[DFT-HSE06] KTaS3 (space group No. 36): net spin moment = 0.00 μB per atom
[r2SCAN+D4] WSeF4 (space group No. 107): net spin moment = 0.00 μB per atom
[r2SCANh] BaHf(BO3)2 (space group No. 166): net spin moment = 0.00 μB per atom
[DFT-r2SCAN] PbHfS3 (space group No. 62): net spin moment = 0.00 μB per atom